First-principles data

crystal & system & theory & remark & result \\
\hline
Si$_{0.5}$Ge$_{0.5}$(001)-(2×1) with H background coverage around the reaction site, fully strained to Si (−2.0%) & reaction SiH2Cl2(g) → SiH2Cl* + Cl* (dissociative adsorption; SiH2Cl goes to the Ge atom and Cl to the Si atom) at the two atoms of one dimer (bare Si and bare Ge), cell cross-section 2.36 nm² parallel to the surface & transition-state theory on rev-vdW-DF2//r2SCAN+rVV10 & r2SCAN+rVV10 missed its lab check on barriers; a barrierless path may exist; one random arrangement of the alloy & log10 k (s⁻¹) for barrier crossing from the adsorbed state, 800 °C 10.5; log10 k (s⁻¹) for barrier crossing from the adsorbed state, 1000 °C 10.7 \\
GaN(0001) with co-adsorbed H on surrounding sites & reaction CH3* + H* → CH2* + H2(g) (elimination from an adsorbed fragment; the group's H leaves with the other site's H) at two neighbouring top atoms (Ga-CH3 and Ga-H), 75% H coverage of the top-layer atoms, lateral cell area 1.05 nm² & transition-state theory on r2SCAN+rVV10 & not checked against measurements & log10 k (k in s⁻¹) at 700 °C -0.1; log10 k (k in s⁻¹) at 900 °C 2.0; log10 k (k in s⁻¹) at 1100 °C 3.4 \\
OH-terminated α-cristobalite SiO$_2$(101), 4.9 single SiOH/nm² & reaction Mo(CO)6 → Mo(CO)5* + CO (neutral ligand's displacement), cell cross-section 1.63 nm² parallel to the surface & transition-state theory on r2SCAN+rVV10 & not checked against measurements & log10 k (s⁻¹) for barrier crossing from the adsorbed state, 300 °C 1.3; log10 k (s⁻¹) for barrier crossing from the adsorbed state, 400 °C 3.0 \\
pristine GaAs(001) c(4×4)β & reaction PH2C(CH3)3(g) → PHC(CH3)3* + H* (dissociative adsorption) at the two atoms of one dimer (bare As and bare As), central dimer of the block, 1.28 nm² surface cell & transition-state theory on HSE06-D3(BJ)//r2SCAN+rVV10 & r2SCAN+rVV10 missed its lab check on barriers & log10 k (s⁻¹) for barrier crossing from the adsorbed state, 400 °C -2.1; log10 k (s⁻¹) for barrier crossing from the adsorbed state, 550 °C 0.6; log10 k (s⁻¹) for barrier crossing from the adsorbed state, 700 °C 2.5 \\
β-Si3N4(10-10) with 4.5 NH2 and 4.5 NH per nm² & reaction N-H* + Hf(NMe2)4 → N-Hf(NMe2)3* + HNMe2 (first ligand exchange), 1.32 nm² cell & transition-state theory on ωB97M-V//r2SCAN+rVV10 & r2SCAN+rVV10 missed its lab check on barriers & log10 k (s⁻¹) for barrier crossing from the adsorbed state, 100 °C 8.3; log10 k (s⁻¹) for barrier crossing from the adsorbed state, 200 °C 9.3; log10 k (s⁻¹) for barrier crossing from the adsorbed state, 300 °C 9.9; log10 k (s⁻¹) for barrier crossing from the adsorbed state, 400 °C 10.3 \\
otherwise H-terminated Si(001)-(2×1) & reaction SiH3* + H* → SiH2* + H2(g) (elimination from an adsorbed fragment; the group's H leaves with the other site's H, and its Si atom bonds to that site) at neighbouring atoms of two dimers in one row (Si-SiH3 and Si-H), cell cross-section 2.36 nm² parallel to the surface & transition-state theory on rev-vdW-DF2//r2SCAN+rVV10 & not checked against measurements & log10 k (k in s⁻¹) at 400 °C -9.0; log10 k (k in s⁻¹) at 600 °C -4.0; log10 k (k in s⁻¹) at 800 °C -0.8; log10 k (k in s⁻¹) at 1000 °C 1.3 \\
aminated monoclinic HfO2(001), with 3.8 bridging NH2 and 3.8 bridging OH per nm² & reaction N-H* + HfCl4 → N-HfCl3* + HCl (first ligand exchange), 1.06 nm² cell & transition-state theory on HSE06-D3(BJ)//r2SCAN+rVV10 & r2SCAN+rVV10 missed its lab check on barriers; other bonds change too; the products lie above the transition state & log10 k (s⁻¹) for barrier crossing from the adsorbed state, 100 °C -11.1; log10 k (s⁻¹) for barrier crossing from the adsorbed state, 200 °C -6.0; log10 k (s⁻¹) for barrier crossing from the adsorbed state, 300 °C -2.7; log10 k (s⁻¹) for barrier crossing from the adsorbed state, 400 °C -0.4 \\
dimerized Ge(100)-(2×1) with one terminal Ge-H bond per dimer atom & etch step (*Ge)2(*GeH)GeF + HF(g) + H2O(g) → (*Ge)2GeF2 + *GeH2 + H2O(g) (HF breaking the Ge-Ge dimer bond, with H2O as the proton's relay), computational cell spanning 1.28 nm² in the surface plane & transition-state theory on HSE06-D3(BJ)//r2SCAN+rVV10 & r2SCAN+rVV10 missed its lab check on barriers & log₁₀ of the surface reaction rate constant k (s⁻¹) from the adsorbed state at 25 °C -10.0; log₁₀ of the surface reaction rate constant k (s⁻¹) from the adsorbed state at 250 °C -0.8; log₁₀ of the surface reaction rate constant k (s⁻¹) from the adsorbed state at 600 °C 4.0 \\
Si$_{0.75}$Ge$_{0.25}$(001)-(2×1) with H background coverage around the reaction site & reaction SiH2Cl2(g) → SiH2Cl* + Cl* (dissociative adsorption) at the two atoms of one dimer (bare Si and bare Si), cell cross-section 2.41 nm² parallel to the surface & transition-state theory on HSE06-D3(BJ)//r2SCAN+rVV10 with a ωB97M-V cluster correction & r2SCAN+rVV10 missed its lab check on barriers; one random arrangement of the alloy & log10 k (s⁻¹) for barrier crossing from the adsorbed state, 800 °C 11.3; log10 k (s⁻¹) for barrier crossing from the adsorbed state, 1000 °C 11.4 \\